r²SCAN predicts that Zr2TiCu3 (space group P63/mmc) has a density of 7.29 g/cm³ and a states at Fermi level of 0.87 per eV per atom.
r2SCAN+U predicts that monoclinic Na2NiIO6 (space group C2/c, #15) has a density of 4.62 g/cm³ and an energy above competing phases of -36 meV/atom.
r2SCAN+U+rVV10 gives FeNbCl8 (space group Cmcm) a density of 2.69 g/cm³ and an energy above competing phases of 39 meV/atom.
r2SCAN+rVV10 predicts that NdTcB2O8 (space group P1) has a density of 3.62 g/cm³ and an energy above competing phases of 19 meV/atom.